First-principles data

[HSE06] MgScAg2F7 in Imm2, Cl substituting for F (site 1 of 6), 1 in 28: calculated widest gap near the Fermi level = 3.859 eV, calculated gap between filled and empty levels = 3.859 eV
[r2SCAN] rhombohedral V2CoNiSi2 in R-3m: calculated band gap = 0.00 eV
[MACE-MPA-0 (machine-learned potential)] tetragonal CuNi5Sb2 in I4/mmm: volume = 13.2 Å³ per atom
[PBEsol] tetragonal ordered MgSe0.25S0.25Te0.5 in I-4: mean electronic relative permittivity = 5.156, long-wavelength refractive index (mean over directions) = 2.271, birefringence (extraordinary less ordinary index) = 0.008
[HSE06] tetragonal CaTiNbIr2 in I-4m2, Ba_Ca defect, 1 in 5: density of states within about 0.4 eV of the Fermi level = 0.514 states/eV per atom
[HSE06] hexagonal Y5NiPb3 in P63/mcm, Ag_Ni defect, 1 in 4: density of states within about 0.4 eV of the Fermi level = 0.533 states/eV per atom
[LDA] cubic Ag3AsO4 in P-43n, Pt_Ag defect, 1 in 12 (remark: doubtful: it includes the strain energy of another functional's geometry): substitution energy = 1.00 eV
[PBEsol] tetragonal BaPtSi3(100) surface in I4mm, 11.0 Å film: surface energy = 0.98 J/m²
[PBEsol] WAlO4 in Cmmm, Au substituting for W, 1 in 4: density of states within about 0.4 eV of the Fermi level = 0.241 states/eV per atom
[PET-OMAD-S (machine-learned potential)] A15 Nb3Si, Sb_Nb defect, 1 in 24: substitution energy = 0.76 eV
[PET-OMat-S (machine-learned potential)] hexagonal Ti6Al3C2N in P6322: bulk modulus = 136 GPa
[HSE06] monoclinic CaAs2(010) surface in P21/m, 5.7 Å film: electron affinity = 3.71 eV
[MACE-MPA-0 (machine-learned potential)] HfTiMoCo in F-43m, (110) surface, 4.4 Å film: surface energy = 1.89 J/m²
[r2SCAN] monoclinic AgCu4(001) surface in C2/m, 12.4 Å film: work function = 4.28 eV
[r2SCAN+D3(BJ)] monoclinic Sc2NO(001) surface in C2/c, 11.1 Å film: calculated band gap = 0.00 eV
[r2SCAN-L] Sc4Ag2ZnCd in C2/m: density of states within about 0.4 eV of the Fermi level = 0.943 states/eV per atom
[r2SCAN] tetragonal CaCo4Sn6(001) surface in I-42m, 9.3 Å film: surface energy = 1.05 J/m²
[SevenNet-l3i5 (machine-learned potential)] cubic ordered Zr3In0.5Al0.5 in Pm-3, neutral Al_In defect, 32-atom cell, from the pure elements: defect formation energy = -0.30 eV
[OFR2] FeCoNi3 in P3m1, Ru substituting for Co (next to 6 Co, 3 Fe and 3 Ni), 25% Ru: density of states within about 0.4 eV of the Fermi level = 1.124 states/eV per atom, spin polarisation near the Fermi level = -53.53 %, net spin moment of the cell = 22 μB, largest spin moment on one atom = 2.538 μB
[HSE06] tetragonal CuHg2GaSe4 in I-42m, neutral v_Se defect, 32-atom cell: calculated widest gap near the Fermi level = 1.090 eV, calculated gap between filled and empty levels = 1.090 eV
[PBEsol] TiV2, (110) surface slab, about 9 Å thick, with Hf for the outermost Ti: density of states within about 0.2 eV of the Fermi level = 1.547 states/eV per atom
[HSE06] GaAl2PSb2 in Cm, (010) surface, 4.2 Å film: ionization potential = 5.70 eV
[r2SCAN] orthorhombic Mn2Co3Al in Cmmm: net moment = 1.35 μB per atom
[PBEsol] rhombohedral SrIrNiZn in R3m, neutral Ni_i defect, 32-atom cell: density of states within about 0.4 eV of the Fermi level = 0.717 states/eV per atom
[optB88-vdW] tetragonal Al7PSb6 in I-4m2, neutral P_Al defect (site 1 of 4), 28-atom cell, from the pure elements (remark: doubtful: it includes the strain energy of another functional's geometry): defect formation energy = 2.08 eV
[PBEsol] Ni2PtF8, (001) surface slab, about 8 Å thick (on the ordered crystal's own axes) (remark: not the ground state): net moment = 0.36 μB per atom
[PBEsol] tetragonal Pb3Sn2S3Se2(110) surface in I4mm, 5.9 Å film: electron affinity = 3.17 eV
[r2SCAN+rVV10] Ca2NH in R-3m, (11-20) surface, 7.1 Å film: ionization potential = 2.96 eV
[HSE06] rhombohedral Hf2CS in R3m, N_S defect, 11.1% N: density of states within about 0.4 eV of the Fermi level = 0.118 states/eV per atom
[rSCAN] monoclinic BaHBr2 in P2/m (remark: doubtful): hole mass (harmonic mean over directions) = 0.957 m_e
[r2SCAN+rVV10] tetragonal FeWO4Cl in P4/nmm, 2D form, 1 layer (remark: not the ground state): largest spin moment on one atom = 3.952 μB
[BLYP] cubic Tl2ReCl6(111) surface in Fm-3m, 16.9 Å film (remark: not the ground state): electron affinity = 4.45 eV